First-principles data

## ordered AgCl0.8Br0.2 (C2/m), -3% biaxial strain in the (001) plane
PBEsol results
energy relative to the unstrained cell: 4.886 meV/atom
mean in-plane stress, positive in tension: -1.215 GPa

## BaCuGaP2 (barium copper gallium phosphide) (I-4m2), +3.38% shear strain between [100] and [001]
PBE results
energy relative to the unstrained cell: 0.725 meV/atom
shear stress: 0.480 GPa

## NbWTi2O8 (niobium tungsten titanium oxide) (Immm), +4.5% uniaxial strain along [100], other dimensions held
CHGNet 0.3.0 (machine-learned potential) results
energy relative to the unstrained cell: 20.71 meV/atom
uniaxial stress, positive in tension: 12.99 GPa

## body-centered tetragonal tin (I4/mmm), -3.6% uniaxial strain along [100]
SCAN results
remark: doubtful
energy relative to the unstrained cell: 5.095 meV/atom

## GaS, sheet, +3% uniaxial strain in its plane, at right angles to a shortest lattice vector
PET-OMAD-S (machine-learned potential) results
energy relative to the unstrained cell: 5.878 meV/atom
uniaxial stress, positive in tension: 2.188 N/m

## hcp titanium, +2.4% biaxial strain in the (0001) plane
GFN1-xTB (tight binding) results
energy relative to the unstrained cell: 18.19 meV/atom
mean in-plane stress, positive in tension: 5.598 GPa

## LaLuO3 (lanthanum lutetium oxide) (P3m1), -1.2% biaxial strain in the (0001) plane
PBE results
energy relative to the unstrained cell: 3.729 meV/atom
mean in-plane stress, positive in tension: -3.288 GPa

## intermetallic WRh3 (P63/mmc), +2% biaxial strain in the (0001) plane
SevenNet-l3i5 (machine-learned potential) results
energy relative to the unstrained cell: 14.34 meV/atom
mean in-plane stress, positive in tension: 7.506 GPa

## BaCaMg4As4 (barium calcium magnesium arsenide) (P2/m), -2.4% biaxial strain in the (001) plane
PET-OMAD-S (machine-learned potential) results
energy relative to the unstrained cell: 8.981 meV/atom
mean in-plane stress, positive in tension: -2.508 GPa

## MgZnO2 (Ima2), +0.75% uniaxial strain along [010]
rigid-ion Morse (force field) results
energy relative to the unstrained cell: 0.171 meV/atom
uniaxial stress, positive in tension: 0.622 GPa

## N3NaSi2 (Cmc21), +2.25% shear strain between [100] and [001]
PBE+D3(BJ) results
energy relative to the unstrained cell: 1.488 meV/atom
shear stress: 2.000 GPa

## ScNbO4 (scandium niobate) (Cmmm), +3% uniaxial strain along [010], other dimensions held
PET-OMat-S (machine-learned potential) results
energy relative to the unstrained cell: 8.291 meV/atom
uniaxial stress, positive in tension: 6.787 GPa